We ran PET-OMat-S (machine-learned potential) on a (010)-oriented surface of CoNiB₂ (space group Amm2, #38) (4.4 Å thick film) and found that its surface formation energy is 2.78 J/m^2.
When a (0001)-oriented surface of hexagonal tantalum disilicide (4.4 Å thick film) is calculated with DFT (PBE) (remark: doubtful: it includes the strain energy of another functional's geometry), the surface formation energy is 2.23 J/m^2.
We ran PET-MAD-S 1.6 (machine-learned potential) on a (010)-oriented surface of VTaNbC₃ (space group Imm2, #44) (4.4 Å thick film) and found that its surface formation energy is 1.77 J/m^2.
We ran DFT (PBEsol) on the (110) surface of CoNiSe4 (space group P2/m) (11.6 Å film) and found that its surface formation energy is 0.51 J/m^2.
When the (11-20) surface of NaMoO2 (space group R-3m) (5.7 Å film) is calculated with DFT (PBEsol), the surface formation energy is 0.98 J/m^2.
We ran vdW-DF-cx on a (100)-oriented surface of rutile chromium dioxide (6.7 Å thick film) (remark: doubtful: it includes the strain energy of another functional's geometry) and found that its surface formation energy is 1.49 J/m^2.
We ran MEAM (force field) on a (110)-oriented surface of aluminum nitride (space group Fm3̄m, #225) (8.6 Å thick film) and found that its surface formation energy is 2.70 J/m^2.
When the (11-20) surface of CaAgGaSb2 (space group P3m1) (6.8 Å film) is calculated with DFT (PBEsol), the surface formation energy is 0.51 J/m^2.